First-principles data

## monoclinic HfO2 [P21/c], W-on-Hf substitution, charge 0, spin 1, about C1 symmetry, nucleus: W with 7 O at 2.02 to 2.19 Å, part of the defect and with the most spin
HSE06 hybrid DFT results
remark: transition-metal guests' couplings missed their lab check; the orbital term is left out, and may be large; the isotropic part lacks core polarization; in a test radical the isotropic part was over 25% off the all-electron value
axial hyperfine parameter b for ¹⁸³W (with A∥ = a + 2b): 9.77 MHz

## monoclinic ZnGaInO4 [P2/m], vacancy–W complex (Va_{Ga}–W_{In}), Ga and Zn ordered in rows, charge +2, spin 1, on the In site with 6 O at a mean 2.19 Å, about C1 symmetry, nucleus: W with 7 O at 1.79 to 2.44 Å, part of the defect, 4.5 Å from the atom with the most spin
r2SCAN on HSE06 geometries results
remark: transition-metal guests' couplings missed their lab check; the isotropic part lacks core polarization; in a test radical the isotropic part was over 25% off the all-electron value
axial hyperfine parameter b for ¹⁸³W (with A∥ = a + 2b): 0.03 MHz